Calculated properties

Calculations on tiemannite (HgSe) with DFT (r2SCAN) yield a theoretical E_gap of 0.00 eV. Experiment gives it a band gap of 0.0 eV (zero-gap material).

With DFT (PBEsol), we obtain for the point defect Br_{F} in rhombohedral MoLi2NaF6 in #148 (1 out of 24) a net spin magnetization integrated over the cell of 12 Bohr magnetons and a largest local magnetic moment (spin contribution) of 1.901 Bohr magnetons.

With DFT (r2SCAN), we obtain for tetragonal GaNi2Si (1 1 0) in #123 (7.9 Å thick film) a surface formation energy of 1.10 J/m².

Calculations on tetragonal PbCa4Te5 (0 0 1) in #139 (15.8 Å thick film) with DFT (PBEsol) yield a valence band maximum below the vacuum level of 4.31 eV.

With DFT (r2SCAN), we obtain for the neutral point defect V_{In} in trigonal AlIn2Sc3N6 in #164 (36 atoms per supercell, pure elements as reference) a formation energy of 5.37 eV.

With DFT (PBEsol), we obtain for the neutral point defect Sb_{Ga} (next to 2 As and 2 Sb) in tetragonal Ga4AsSb3 in #115 (32 atoms per supercell, pure elements as reference) a formation energy of 1.65 eV.

Calculations on monoclinic Sn2ZrTeSSe4 in #8 with rev-vdW-DF2 yield a formation energy of -0.61 eV/atom.

With SevenNet-l3i5 (machine-learned potential), we obtain for the point defect Cd_{Sn} in tetragonal SnCoTi4 in #124 (1 out of 4) a substitution energy E_sub of 0.20 eV.

Calculations on the neutral point defect V_{In} (next to 1 In and 3 Te) in monoclinic GaInSTe in #6 (calculated in a cell of 32 atoms) with DFT (PBEsol) (remark: doubtful: the moment doesn't fit the electron count, so bands are partly filled on this k-mesh) yield a net spin magnetization integrated over the cell of 0.828 Bohr magnetons and a largest local magnetic moment (spin contribution) of 0.129 Bohr magnetons.

With PBEsol+DMFT, we obtain for cubic CoCr2Ge in #216 a largest lasting magnetic moment of any d shell in the paramagnetic regime of 1.017 Bohr magnetons and a highest instantaneous on-site magnetic moment of the d electrons of 2.151 Bohr magnetons.

Calculations on hexagonal AuCr4GeC2 (11-20) in #187 (4.3 Å thick film) with DFT (r2SCAN) (remark: doubtful) yield an electron work function of 4.43 eV.

Calculations on tetragonal SnPt7Sb2 (1 0 0) in #139 (5.9 Å thick film) with hybrid DFT (HSE06) yield a theoretical E_gap of 0.00 eV.